Simulation summary

RhIr₇ (Fm-3m, cubic); GFN1-xTB (tight binding); arithmetic mean of the Voigt and Reuss shear moduli 107.7 GPa; Hill-averaged Young's modulus 276.2 GPa; C11 346.9 GPa; C12 142.9 GPa; C44 111.7 GPa; Hill-averaged Poisson ratio 0.282
Pt₂CuAl₃ (P-3m1, trigonal); PET-OMat-S (machine-learned potential); arithmetic mean of the Voigt and Reuss shear moduli 35.01 GPa; Hill-averaged Young's modulus 97.45 GPa; C11 237.1 GPa; C12 129.8 GPa; C13 95.98 GPa; C33 237.2 GPa